compound  case  functional  remark  quadrupole coupling C_Q of ¹⁷O [MHz]
amorphous InGaZnO4 (cooled at 3 K/ps)  O atom (bonded to 1 In and 2 Ga; 2.95 Å from the defect) at an O vacancy (charge +2; the missing O was bonded to 2 In, 1 Ga and 1 Zn; nearest metals In at 2.4 Å, In at 2.5 Å, Zn at 2.5 Å, Ga at 2.9 Å and Ga at 3.4 Å)  HSE06 on r2SCAN geometries  such values missed their lab check; a learned potential made the glass  4.97